Simulation summary

## ordered Zr<sub>0.5</sub>Ti<sub>0.5</sub>Si<sub>0.5</sub>Ge<sub>0.5</sub> [No. 6], neutral Zr on the Ti site (Zr<sub>Ti</sub>) (7-fold site), supercell of 32 atoms
BEEF-vdW results
remark: doubtful: the average over energy may be far from the value at the Fermi level itself, and can even change the other way
density of states within about 0.4 eV of the Fermi level: 0.431 states/eV per atom

## ordered TaWS<sub>0.5</sub>Se<sub>3.5</sub> [No. 156], substitutional Sb impurity at the Se site (Sb<sub>Se</sub>) (site 3 of 7), sublattice concentration 1/21
optB88-vdW results
density of states within about 0.4 eV of the Fermi level: 0.507 states/eV per atom

## Fe<sub>3</sub>IrSc<sub>2</sub> [No. 166], substitutional Co impurity at the Fe site (Co<sub>Fe</sub>), sublattice concentration 1/12
r²SCAN results
density of states within about 0.4 eV of the Fermi level: 0.503 states/eV per atom
spin polarisation near the Fermi level: -21.28 %
net spin moment of the cell: 25.85 μB
largest spin moment on one atom: 2.774 μB

## Ba<sub>2</sub>O<sub>6</sub>SrTa [No. 14]
r2SCAN+SOC results
density of states within about 0.4 eV of the Fermi level: 0.988 states/eV per atom

## ordered TiPdIn<sub>0.5</sub>Ga<sub>0.5</sub> [No. 187], substitutional Mg impurity at the Ti site (Mg<sub>Ti</sub>), sublattice concentration 1/12
GGA-PBEsol results
density of states within about 0.4 eV of the Fermi level: 0.648 states/eV per atom

## Pt<sub>7</sub>Sr<sub>3</sub>Zn<sub>2</sub> [No. 12], neutral Zn self-interstitial (Zn<sub>i</sub>), supercell of 48 atoms
GGA-PBEsol results
density of states within about 0.4 eV of the Fermi level: 0.421 states/eV per atom

## Ag<sub>3</sub>GaMg<sub>4</sub> [No. 123], substitutional Zn impurity at the Ag site (Zn<sub>Ag</sub>) (site 2 of 2), sublattice concentration 1/12
r²SCAN results
remark: doubtful
density of states within about 0.4 eV of the Fermi level: 0.312 states/eV per atom

## BPt<sub>3</sub> [No. 17], neutral H at an interstitial site (H<sub>i</sub>), supercell of 32 atoms
r2SCAN+SOC results
density of states within about 0.4 eV of the Fermi level: 0.427 states/eV per atom

## GaNV<sub>3</sub> [No. 63], neutral missing vanadium atom (Va<sub>V</sub>) (site 1 of 2), supercell of 30 atoms
SOGGA results
density of states within about 0.4 eV of the Fermi level: 0.762 states/eV per atom

## CaGa<sub>2</sub>La<sub>2</sub>Ni<sub>4</sub> [No. 12], substitutional Mn impurity at the Ni site (Mn<sub>Ni</sub>) (4-fold site), sublattice concentration 1/12
GGA-PBEsol results
density of states within about 0.4 eV of the Fermi level: 0.689 states/eV per atom
spin polarisation near the Fermi level: -5.07 %
net spin moment of the cell: 3.007 μB
largest spin moment on one atom: 2.918 μB

## MgLaCuZn [F-43m]
r²SCAN results
density of states within about 0.4 eV of the Fermi level: 0.530 states/eV per atom

## CuIn<sub>2</sub>Nb [No. 123], neutral Cu on the In site (Cu<sub>In</sub>), supercell of 32 atoms
GGA-PBEsol results
density of states within about 0.4 eV of the Fermi level: 0.327 states/eV per atom

## CaCo<sub>2</sub>GeSi [No. 107]
HSE12s results
density of states within about 0.4 eV of the Fermi level: 0.218 states/eV per atom

## ZrMo2B4 [C2/m]
rMS-RPBEl results
density of states within about 0.4 eV of the Fermi level: 0.354 states/eV per atom

## Te<sub>3</sub>Ti<sub>2</sub> [No. 148], neutral missing Ti atom (v<sub>Ti</sub>) (6-fold site), supercell of 30 atoms
r2SCAN+SOC results
density of states within about 0.4 eV of the Fermi level: 0.618 states/eV per atom

## TiCoCuAl [F-43m], Hf substituting for Ti, 1 in 8
r²SCAN results
density of states within about 0.4 eV of the Fermi level: 0.713 states/eV per atom

## B20 NiSi [No. 198], substitutional Co impurity at the Ni site (Co<sub>Ni</sub>), 25% Co-doped
r2SCAN+rVV10 results
density of states within about 0.4 eV of the Fermi level: 0.280 states/eV per atom

## Ba2NiOsO6 [Fm-3m], Y substituting for Ba, 1 in 8
GGA-PBEsol results
density of states within about 0.4 eV of the Fermi level: 0.479 states/eV per atom
spin polarisation near the Fermi level: 36.02 %
net spin moment of the cell: 16.2 μB
largest spin moment on one atom: 1.606 μB

## AuBaMg<sub>2</sub>Si [No. 107], substitutional Zn impurity at the Au site (Zn<sub>Au</sub>), sublattice concentration 1/5
rMS-RPBEl results
density of states within about 0.4 eV of the Fermi level: 0.407 states/eV per atom

## orthorhombic PtSi, substitutional Cu impurity at the Pt site (Cu<sub>Pt</sub>), sublattice concentration 1/16
rMS-RPBEl results
density of states within about 0.4 eV of the Fermi level: 0.258 states/eV per atom

## Ga<sub>6</sub>PtSr [No. 123], neutral missing Pt atom (v<sub>Pt</sub>), supercell of 32 atoms
HSE results
density of states within about 0.4 eV of the Fermi level: 0.249 states/eV per atom

## Fe<sub>3</sub>SiV<sub>2</sub> [No. 194]
DFT-LDA results
density of states within about 0.4 eV of the Fermi level: 1.319 states/eV per atom
spin polarisation near the Fermi level: -4.01 %
largest spin moment on one atom: 1.329 μB

## D022 VAl3 [I4/mmm], Zn substituting for Al (site 2 of 2), 1 in 27
mBEEF results
density of states within about 0.4 eV of the Fermi level: 0.312 states/eV per atom

## Sc2VNi9 [P4/mmm], W substituting for V, 1 in 4
HSEsol results
density of states within about 0.4 eV of the Fermi level: 0.250 states/eV per atom

## InLi<sub>2</sub>Mg [No. 225], substitutional Na impurity at the Li site (Na<sub>Li</sub>), sublattice concentration 1/16
r2SCAN-L results
density of states within about 0.4 eV of the Fermi level: 0.310 states/eV per atom

## MgPtSn [P-62m], Al substituting for Pt (next to 3 Mg and 6 Sn), 1 in 9
HSE results
density of states within about 0.4 eV of the Fermi level: 0.275 states/eV per atom

## ordered In<sub>3</sub>Te<sub>2</sub>Se<sub>1.5</sub>S<sub>0.5</sub> [No. 1]
GGA-PBEsol results
density of states within about 0.4 eV of the Fermi level: 0.242 states/eV per atom

## In<sub>4</sub>Pd<sub>2</sub>Rh [No. 139], neutral Pd on the Rh site (Pd<sub>Rh</sub>), supercell of 28 atoms
r²SCAN results
density of states within about 0.4 eV of the Fermi level: 0.420 states/eV per atom

## Y3PdIn2Al3 [P31m], neutral Pd-on-Y antisite, 27-atom cell
r2SCAN+rVV10 results
density of states within about 0.4 eV of the Fermi level: 0.391 states/eV per atom

## Cu<sub>2</sub>GeSe<sub>3</sub> [No. 157], substitutional Al impurity at the Ge site (Al<sub>Ge</sub>), sublattice concentration 1/6
vdW-DF results
density of states within about 0.4 eV of the Fermi level: 0.404 states/eV per atom

## NiCu2Zn3 [P-3m1]
r²SCAN results
density of states within about 0.4 eV of the Fermi level: 0.352 states/eV per atom

## Cu<sub>2</sub>Rh [No. 164], substitutional Fe impurity at the Rh site (Fe<sub>Rh</sub>), sublattice concentration 1/9
HSE results
density of states within about 0.4 eV of the Fermi level: 0.414 states/eV per atom
largest spin moment on one atom: 3.468 μB